Computed values

With PET-OMat-S (machine-learned potential), we obtain for Co3NiCu4 in Fmm2 a transverse sound velocity v_t of the polycrystalline aggregate of 2.496 km s⁻¹ and a Debye temperature from elastic constants of 371.6 K.
Calculations on Cs2CaZn2SeS3 in Cm with r2SCAN yield a transverse sound velocity v_t of the polycrystalline aggregate of 2.118 km s⁻¹ and a Debye temperature from elastic constants of 231.9 K.
With SevenNet-l3i5 (machine-learned potential), we obtain for Cs2H4AsPO8 in C2 a transverse sound velocity v_t of the polycrystalline aggregate of 1.707 km s⁻¹ and a Debye temperature from elastic constants of 224.8 K.
With PET-MAD-S 1.6 (machine-learned potential), we obtain for BaSrSnTe3 in C2 a transverse sound velocity v_t of the polycrystalline aggregate of 1.883 km s⁻¹ and a Debye temperature from elastic constants of 184.7 K.
With MACE-MPA-0 (machine-learned potential), we obtain for Ta4IrPdNi2Si8 in Cm (remark: doubtful: it relaxed to a cell whose proportions differ from the given one's by over 8%) a transverse sound velocity v_t of the polycrystalline aggregate of 2.493 km s⁻¹ and a Debye temperature from elastic constants of 339.9 K.
With PET-OMat-S (machine-learned potential), we obtain for Ru4NiAl2Ge3 in Cm a transverse sound velocity v_t of the polycrystalline aggregate of 2.778 km s⁻¹ and a Debye temperature from elastic constants of 389.8 K.
Calculations on V3Mn2Co in P4/mmm with PBEsol yield a transverse sound velocity v_t of the polycrystalline aggregate of 3.676 km s⁻¹ and a Debye temperature from elastic constants of 543.0 K.
Calculations on Zn2HgS3 in Cmc21 with PBEsol yield a transverse sound velocity v_t of the polycrystalline aggregate of 2.189 km s⁻¹ and a Debye temperature from elastic constants of 265.0 K.